| Formula | Symmetry | Case | Functional | Remark | Result |
|---|---|---|---|---|---|
| anatase TiO2(001) bearing 4.7 terminal OH groups per nm², after uptake of 3.1 HF per nm² | - | removal of one surface atom as H2O(g), 1.28 nm² cell | HSE06//r2SCAN+rVV10 | not checked against measurements; an upper bound | ΔE_rem (minimum over sites found, any ligands supplied by the surface) 0.65 eV |
| H_i in low-density a-InGaZnO4 (ρ = 4.75 g/cm³) | - | charge -1, with H bonded to In at 1.74 Å, and 2.83 Å from the nearest O | DFT-r2SCAN | a learned potential made the glass; this method's wavenumbers just missed their lab check | ω_max of H (harmonic) 1711 cm-1; Bader charge of the hydrogen atom -0.36 e |
| amorphous In-Ga-Zn oxide (In:Ga:Zn = 2:1:1) | - | In atom (bonded to 6 O; 3.54 Å from the defect) at interstitial H (charge -1; as H on metal; nearest metals In at 1.9 Å, In at 2.0 Å, Ga at 3.2 Å, Ga at 3.3 Å and In at 3.3 Å) | DFT-r2SCAN | not checked against measurements; a learned potential made the glass; usually not the lowest form at this charge; without the cell's charged background, about 0.2 eV higher per unit of positive charge; with the core hole its sign may differ | initial-state contribution to the In 1s binding energy shift from the average over In atoms in the defect-free film -0.64 eV; initial-state chemical shift of the In 1s XPS binding energy from the same atom's defect-free value -0.04 eV |
| clean W(110) vs. a-Si3N4 bearing 4.3 NH2/nm² and 4.3 NH/nm² | - | initial uptake of tetrakis(dimethylamido)hafnium after the inhibitor (diethylamino)trimethylsilane (100 Pa; a full layer wherever it stays), precursor at 10 Pa | transition-state theory on optB88-vdW//r2SCAN+rVV10 (no better than guessing on published processes) | r2SCAN+rVV10 missed its lab check on sticking probabilities; first steps on ideal surfaces, not a film's selectivity; one patch of a glass that a learned potential made; the slab has a lower form; this approach missed its lab check on selectivity; uptake on W(110) may be too high | base-10 logarithm of the uptake rate on W(110) relative to Si3N4 at 150 °C -14.4; base-10 logarithm of the uptake rate on W(110) relative to Si3N4 at 250 °C -12.0; base-10 logarithm of the uptake rate on W(110) relative to Si3N4 at 350 °C -10.1 |
| random hcp Ru0.833Ta0.167 alloy | - | - | DFT-r2SCAN | - | average Bader atomic charge of Ta 1.26 e; average Bader atomic charge of Ru -0.25 e |
| Al at the Σ11 (332)[1-10] symmetric tilt grain boundary in bcc Mo | - | one solute atom per 0.93 nm² | RPBE | the same calculation in r2SCAN missed its lab check | segregation energy at the most stable site, relative to a substitutional site in bulk Mo (negative = favorable segregation) -0.12 eV |
| monoclinic (P21/c) phase of HfO2 doped with Si at 6.25% of cation sites in a planar arrangement filling adjacent cation layers in sequence, perpendicular to the polar phase's c axis | - | stress-free, Hf30Si2O64 cell | DFT-HSE06 | - | mean static dielectric constant at fixed strain 16.7; smallest principal component of the clamped static dielectric tensor 14.2; intermediate principal static dielectric constant at constant strain 16.7; largest eigenvalue of the static dielectric tensor at fixed strain 19.1 |
| reaction Ru(CH3)Cp(CO)2* + O* → Ru(CH3)Cp(CO)* + CO2* on Ru(0001) | - | - | harmonic transition-state theory on optB88-vdW//rev-vdW-DF2 | the same calculation in rev-vdW-DF2 missed its lab check on barriers; a lower path, on which other bonds change too, may exist | log10(kf/s⁻¹) at 200 °C, per site at unit coverages -5.4; log10(kf/s⁻¹) at 300 °C, per site at unit coverages -2.3; log10(kf/s⁻¹) at 400 °C, per site at unit coverages -0.1; common logarithm of the rate constant of the back reaction in s⁻¹ per site, at 300 °C and unit coverages 5.4 |
| wurtzite aluminum nitride | No. 186 | boron-vacancy pair (B_Al–v_Al), charge -2, spin 1/2, about C1 symmetry, nucleus: Al with 4 N at 1.87 to 1.92 Å, 4.29 Å from the atom with the most spin | PBEsol on HSE06 geometries | - | ²⁷Al CQ 2.26 MHz; site spin magnetisation (Voronoi-cell integration) 0.011 electrons |
| ZB indium phosphide | - | substitutional gold on the indium site (Au_In), charge -2, no free-carrier scattering | HSE06 (partly with r2SCAN force constants) + T-matrix and Boltzmann transport | the same calculation in r2SCAN missed its lab check on dopants that give free carriers; the defect's scattering is probably a little low | lattice heat conductivity for 1 × 10¹⁷ defects per cubic centimetre at 300 K 70.5 W/m·K; phonon heat conductivity for 1 × 10¹⁸ defects per cubic centimetre at 300 K 63.8 W/m·K; lattice thermal conductivity at 300 K for a defect concentration of 1 × 10¹⁹ cm⁻³ 46.9 W/m·K; kph (300 K, defect conc. 1e20 cm⁻³) 24.1 W/m·K; κL at 300 K with 1 × 10²¹ defects/cm³ 10.1 W/m·K |
| ditungsten carbide | No. 162 | molybdenum interstitial (Mo_i) | DFT-r2SCAN | - | net Bader charge of molybdenum 0.57 e; Mo magnetic moment 0.0 μB; relaxation volume ΔV_rel 16.1 Å^3; shortest molybdenum-carbon distance 2.18 angstrom; shortest molybdenum-tungsten distance 2.37 angstrom |
| step Al(CH3)(ad) + H(ad) → CH4(ad) + Al(ad) on the Co (0001) facet | - | - | rev-vdW-DF2 | this method puts whole depositions too far uphill | reaction energy with each species adsorbed separately 0.74 eV |
| the gas-phase dissociative ionization e⁻ + ZrCl(OMe)3 → ZrCl(OMe)2 + OCH3⁺ (rearranged) + 2 e⁻ | - | - | ωB97M-V//ωB97X-D3(BJ) | not checked against measurements | thermodynamic threshold (T = 0 K) 12.02 eV |
| freestanding ZrO2 membrane with (-111) faces and 8 cation layers, derived from the monoclinic P21/c polymorph | - | with 4 H2O taken up on each face per 44 Å² cell | r2SCAN+rVV10 | not checked against measurements; some molecules are loosely bound and turn easily; sensitive to the arrangement of H | vacuum-level difference ΔE_vac between the two sides (absolute value) 0.06 eV; ΔIP vs. bare film (bulk VBM reference, mean of both surfaces) -1.56 eV |
| the aqueous oxidation of the Si-Ge bond of SiH-Ge at a corner of a ten-atom cage cut from silicon and capped with H, as on a (111) face, with Si elsewhere (a cluster model of SiGe) by H2O2 | - | 3 further explicit waters, etchant at 1 mol/L, multistep oxidation | r2SCAN-D4/SMD//B3LYP-D4 | this method missed its lab check; the change with temperature is unreliable; ωB97M-V's barriers for Ge and SiGe are far above those from measured etch rates | log10 of the per-bond transition state theory rate in s⁻¹ at 80 °C in 1 M etchant -2.1 |
| clean copper (111) surface | - | reaction AlHMe2 → AlMe2* + H* (AlHMe2 = hydridodimethylaluminium), 0.88 nm² cell | rev-vdW-DF2//r2SCAN+rVV10 | not checked against measurements | reaction energy from the separated reactants to the adsorbed products -1.48 eV |
| 4H-SiC (P63mc) with N on 1.56% of the Si sites (7.6×10²⁰ cm⁻³) | - | periodic array of neutral dopants, site beside 4 C (quasi-cubic), at the undoped r2SCAN lattice, site symmetry m, no spin-orbit coupling | TASK on r2SCAN geometries | not checked against measurements; another form is close in energy, and other methods may prefer it | computed mean energy of the lowest minority-spin impurity band in the gap (above the valence band edge) 0.21 eV; computed bottom of the lowest minority-spin impurity band in the gap (above the valence band edge) 0.06 eV; computed top of the lowest minority-spin impurity band in the gap (above the valence band edge) 0.40 eV; occupation of the lowest in-gap minority-spin impurity band 100 %; share on N of the lowest minority-spin impurity band in the gap 18 %; projected weight on the nitrogen dopant's neighbours of the lowest minority-spin impurity band in the band gap 26 % |
| CH3CH(CH3)NC(CH3)NC(CH)CH3* on Co/Si-terminated CoSi(100) | - | - | rev-vdW-DF2 | this method missed its lab check | formation energy referenced to gas-phase CH4, NH3 and H2 6.35 eV |
| free-standing monolayer h-BN with one H-functionalized pore (six-atom ring vacancy, one H at each of the 6 rim sites) and a single NO molecule on the sheet | - | - | rev-vdW-DF2 on r2SCAN+rVV10 geometries | r2SCAN+rVV10 missed its lab check on the few such cases measured; bonds of the sheet break open; the molecule pulls one of the sheet's atoms from its place; one such state, which may not be the lowest | energy relative to the free gas (dissociated and chemisorbed) -1.46 eV |
| the reaction TiBr4* + Si* → TiBr3* + SiBr* on Si-terminated C49-TiSi2(021) (axes a < c < b) | - | - | rev-vdW-DF2 | this method missed its lab check; the path may rise further; only an estimate, as no saddle converged | activation barrier from reactants adsorbed at infinite separation 0.16 eV |
| layer of C6H6 adsorbed on the silicon-terminated (210) face of TiSi (indexed with b < c < a) | - | 0.97 nm² cell | rev-vdW-DF2 | - | Φ(θ = 1.0 nm⁻²) 4.05 eV; average Bader charge per adsorbate at a coverage of 1.0 nm⁻² -0.04 e; Φ(θ = 2.1 nm⁻²) 3.75 eV; average Bader charge per adsorbate at a coverage of 2.1 nm⁻² -0.06 e; Φ(θ = 3.1 nm⁻²) 3.54 eV; average Bader charge per adsorbate at a coverage of 3.1 nm⁻² -0.05 e |
| gaseous IrO(acac)(CO)2 | - | acac: acetylacetonate | ωB97X-D3(BJ) | - | μ 5.47 D |
| amorphous Ga-Zn-O with Ga:Zn = 5:1 | - | O atom (neighbours Ga at 1.81 Å (which has 4 O), Ga at 1.86 Å (5 O), Ga at 2.29 Å (4 O); 2.44 Å from the defect) at interstitial H (charge -1; as H on metal; nearest metals Zn at 1.7 Å, Ga at 1.7 Å, Zn at 3.1 Å, Ga at 3.2 Å and Zn at 3.2 Å) | HSE06 ΔSCF on r2SCAN geometries | not checked against measurements; a learned potential made the glass; usually not the lowest form at this charge; includes a lasting rearrangement of the glass; without the cell's charged background, about 0.2 eV higher per unit of positive charge | O 1s XPS binding energy shift vs. the mean over O atoms in the defect-free film -0.56 eV |
| otherwise clean Ge(001)-(2×1) with a Si top layer | - | reaction H* + H* → H2(g) (recombinative desorption) at neighbouring atoms of two dimers in one row (Si-H and Si-H), 2.56 nm² cell | r2SCAN+rVV10 | a bare dimer is flat rather than buckled in some state | TS distance between the two H atoms that become bonded 0.83 angstrom; transition-state interatomic distance of the Si–H bond broken in the reaction, smaller of two values 2.15 angstrom; R(Si-H) in the transition-state geometry, longer of the two bonds broken 2.15 angstrom; lower bound on the imaginary frequency of the transition state 289 cm-1 |
| fully passivated Si(100)-2×1 with one OH on each dimer atom along one side of the row and one H on each along the other | - | band of the O-H stretch of OH bonded to Si (one mode per cell) at the reacting site before the step O-H* + SiMe3(NMe2) → O-SiMe3* + HNMe2, 1.2 nm² cell | r2SCAN+rVV10 | - | mean bond distance of the stretching bonds 0.963 angstrom; interatomic force constant along the bond axis, from the Cartesian Hessian 49.2 eV/Å² |
| amorphous SiO2 with 4.1 OH per nm² | - | (ethylcyclopentadienyl)(pyrrolyl)ruthenium adsorbed on a full inhibitor layer of acetic acid (bound by AcOH + OH* → C2H3O2* + H2O; 3.4 per nm²), less one molecule per cell,, 1.45 nm² cell, gas at 10 Pa | transition-state theory on r2SCAN+rVV10 | not checked against measurements; one patch of a glass that a learned potential made; the slab has a lower form; with estimated vibrations | log10 of the equilibrium fractional coverage by the intact molecule at 250 °C, ignoring reactions -5.1 |
| silver | No. 225 | free-standing (100) slab, 1.85 nm thick,, 9 atomic layers, 300 K, current along [001] | PBEsol on rescaled r2SCAN geometries | not checked against measurements | Sharvin conductance per unit width 19.2 G₀/nm; area-specific ballistic conductance G_bal/A 0.814 ×10¹⁵ S/m²; (G_bal/A)/(G_bal/A)_bulk 0.935; CRTA conductivity divided by the bulk value at identical τ 0.896 |
| Si vacancy near the SiO2/Si(001) interface (model 3) | - | 4.8 Å into the Si from interface 2, at a site bonded to 4 Si | DFT-r2SCAN | one site in one model; a nearby site is lower; a lower state of another sort isn't counted; the defect moves or rebonds away from this site; the same calculation in HSE06 missed its lab check | ε(0/-1) − E_VBM, Si 0.21 eV |
| substrate-free HfO2 film with a thickness of 8 cation layers, cut parallel to the (101) plane of the polar Pca21 crystal | - | polar axis c, with 1 × (O added as a peroxide) on each face per 36 Å² cell | r2SCAN+rVV10 | not checked against measurements; it may have no barrier to the lower form; only metastable | interplanar spacing of cation planes 7 and 8, indexed from the surface the polarization points toward 1.615 angstrom |
| organosilicate glass (SiCOH) with two methyl groups to three Si (modelled as Si27C18O45H54) | - | one CO molecule, at one cell's bottleneck, centred 1.86 Å from the nearest atom of the undisturbed glass, closest contact C to H 2.44 Å | r2SCAN+rVV10 | the glass is a bond-switching model | hopping distance for the barrier crossing 5.7 angstrom; max net atomic shift over the hop (glass atoms only) 1.9 angstrom; single-hop migration barrier from the shallower site (coarser settings) 0.20 eV; migration energy Em for that individual jump from its deeper side, computed with coarser settings 0.36 eV |
| amorphous Al2O3 surface with an OH density of 7.2 nm⁻² | - | reaction InMe3 → InC2H6* + CH3* (InMe3 = trimethylindium), 1.11 nm² cell, gas at 10 Pa | transition-state theory on rev-vdW-DF2//r2SCAN+rVV10 | this method missed its lab check on sticking probabilities; includes a surface proton's move; one patch of a glass that a learned potential made; the product can fall back, so it assumes a further step that takes 1 s; the slab has a lower form | log10 of the net turnover frequency in s⁻¹ at 150 °C, neglecting competing reactions -2.4; log10 of the net turnover frequency in s⁻¹ at 250 °C, neglecting competing reactions -4.9; log10 of the net turnover frequency in s⁻¹ at 350 °C, neglecting competing reactions -6.6; log10 of the net turnover frequency in s⁻¹ at 450 °C, neglecting competing reactions -7.8 |
| Y-doped m-Hf0.5Zr0.5O2 (P21/c), 6.25 cat% Y, with 1.56% compensating O vacancies | - | clamped to the polar phase's (001) plane at -3% biaxial strain, in its own lowest orientation, one quasi-random Hf15Zr15Y2O63 cell | r2SCAN+rVV10 | - | theoretical density 8.060 g/cm^3; effective frequency of the polar phonons 369 cm-1 |